Calculated properties

bare Rh(111), N atom (bonded to 2 C and Hf, and to Rh of the surface; one of 2 alike) of intact adsorbed HfCp(NMe2)3, coverage 1.01 per nm² | RPBE ΔSCF on r2SCAN+rVV10 geometries (remark: its lab check passed, but had no case like this; partly dissociated, with a bond stretched by over 18%) | E$_B$(N 1s) (E$_F$ = 0, calibrated to one experimental line): 398.65 eV